DFT results

## aqueous oxidation of the SiH(OH)-Si back bond at an edge site of an H-capped Si10 cluster modelling silicon (100), by H₂O₂ with HCl, 3 extra waters included explicitly, relative to the preassociated etchant at 1 M, multistep oxidation path
ωB97M-V/SMD//B3LYP-D4 results
remark: this method missed its lab check
electronic energy change on forming the reactant complex from the isolated reactants: -45.5 kJ mol⁻¹
electronic energy of the first transition structure (Si–O formation accompanied by H transfer) measured from the reactants at infinite separation: -9.1 kJ mol⁻¹
adduct-intermediate electronic energy measured from the reactants at infinite separation: -11.0 kJ mol⁻¹
electronic energy of the second transition state relative to the separated reactants (Si-O forms, Si-Si breaks, O-O breaks and 2 H transfers): 47.9 kJ/mol
electronic energy change from the isolated reactants to the product complex: -556.1 kJ mol⁻¹

## aqueous cleavage of the Si-O bond of Si(C(CH3)3)(OH)2-OSiH3 (a cluster model of a low-k film or a silane's monolayer) by water (helped by H3PO4), 1 M etchant, 3 more waters treated explicitly, associative channel
ωB97M-V/SMD//B3LYP-D4 results
remark: this method missed its lab check
electronic energy change on forming the reactant complex from the isolated reactants: -45.4 kJ mol⁻¹
electronic energy of the first transition state (Si–O bond formation with 2 hydrogen transfers) with respect to the isolated reactants: 35.9 kJ mol⁻¹
adduct-intermediate electronic energy measured from the reactants at infinite separation: 36.2 kJ mol⁻¹
electronic energy change from the isolated reactants to the product complex: -31.5 kJ mol⁻¹

## acid hydrolysis of the W–O bond in the WO₃ cluster model WO₂(OH)-OWO₂OH by aqueous H₃O⁺, explicit solvation by 3 extra waters, 1 molar etchant, hydrolytic mechanism
ωB97M-V/SMD//B3LYP-D4 results
remark: this method missed its lab check; includes the metal's uptake of water; the metal may hold too few waters; forms with a further bridge, which can be much lower, were left out
electronic energy change on forming the reactant complex from the isolated reactants: -106.3 kJ mol⁻¹
relative electronic energy of the W–O cleavage transition state (separated reactants as zero): -58.5 kJ mol⁻¹
electronic energy change from the isolated reactants to the product complex: -67.6 kJ mol⁻¹

## aqueous cleavage of the Si-H bond of SiH2(CH3)-H (a cluster model of hydrogen-rich SiC or SiCO) by water, adduct-free direct route in pure H₂O, 3 explicit waters in addition to the reactants
ωB97M-V/SMD//B3LYP-D4 results
remark: this method missed its lab check
electronic energy change on forming the reactant complex from the isolated reactants: -13.2 kJ mol⁻¹
relative electronic energy of the saddle point, Si-O formation, Si-H rupture and 4 H transfers, referenced to the infinitely separated reactants: 104.7 kJ mol⁻¹
electronic energy change from the isolated reactants to the product complex: -63.1 kJ mol⁻¹

## water-phase oxidation of Si-Si in the silicon model cluster Si(SiH₃)₂F-SiH₃ by peroxyacetic acid with HF, 3 extra waters included explicitly, relative to the preassociated etchant at 1 M, multistep oxidation path
ωB97M-V/SMD//B3LYP-D4 results
remark: this method missed its lab check
electronic energy change on forming the reactant complex from the isolated reactants: -33.9 kJ mol⁻¹
electronic energy of the first transition structure (Si–O formation accompanied by H transfer) measured from the reactants at infinite separation: -12.4 kJ mol⁻¹
adduct-intermediate electronic energy measured from the reactants at infinite separation: -17.1 kJ mol⁻¹
electronic energy of the second transition state relative to the separated reactants (Si-O forms, Si-Si breaks, O-O breaks and 3 H transfers): 29.3 kJ/mol
electronic energy change from the isolated reactants to the product complex: -567.1 kJ mol⁻¹

## the aqueous cleavage of the Sc-O bond of Sc(OH)2(H2O)-OSc(OH)2(H2O) (a cluster model of Sc2O3) by H3PO4, 3 further explicit waters, etchant at 1 mol/L, a path on which the metal first binds the new group
ωB97M-V/SMD//B3LYP-D4 results
remark: this method missed its lab check; a structure keeps a stray imaginary mode; includes the metal's uptake of water; the metal may hold too few waters; forms with a further bridge, which can be much lower, were left out
electronic energy change on forming the reactant complex from the isolated reactants: -217.2 kJ mol⁻¹

## aqueous cleavage of the Si-O bond of Si(OSi(OH)3)F2-OSi(OH)3 (a cluster model of SiO2) by acid hydrolysis with H3O⁺, 1 M etchant, 3 more waters treated explicitly, associative channel
ωB97M-V/SMD//B3LYP-D4 results
remark: this method missed its lab check; probably too high, as the hydronium must stay beside the bond
electronic energy change on forming the reactant complex from the isolated reactants: -49.2 kJ mol⁻¹
electronic energy ΔE of the first TS (formation of the silicon-oxygen bond) with the isolated reactants as zero: -24.1 kJ mol⁻¹
relative electronic energy of the first intermediate (adduct, separated reactants = 0): -29.4 kJ mol⁻¹
electronic energy of the second saddle point (H transfer) relative to the separated-reactant asymptote: 14.8 kJ mol⁻¹
E_el(INT2, adduct) − E_el(separated reactants): 10.4 kJ mol⁻¹
ΔE(TS3, H transfer) relative to isolated reactants: 15.7 kJ mol⁻¹

## acid hydrolysis of the Si–Ge bond in the SiGe cluster model SiH(GeH₃)₂-GeH₃ by aqueous H₃O⁺, with 3 extra water molecules treated explicitly, 1 mol L⁻¹ etchant, direct pathway involving no adduct
ωB97M-V/SMD//B3LYP-D4 results
remark: this method missed its lab check; probably too high, as the hydronium must stay beside the bond
electronic energy change on forming the reactant complex from the isolated reactants: -24.7 kJ mol⁻¹
electronic energy of the transition state with respect to the isolated reactants, Si-O bond forming while Si-Ge breaks with transfer of 2 H: 113.4 kJ mol⁻¹
electronic energy change from the isolated reactants to the product complex: -56.1 kJ mol⁻¹